Calculated properties

| Crystal | Space group | Theory | Mean atomic volume [Å³/atom] |
|---|---|---|---|
| VMnRu$_2$ | P4/mmm | MACE-MPA-0 (machine-learned potential) | 13.6 |